Computed values

trigonal AgAuSn2 in #164
functional: r2SCAN meta-GGA
bulk modulus: 72 GPa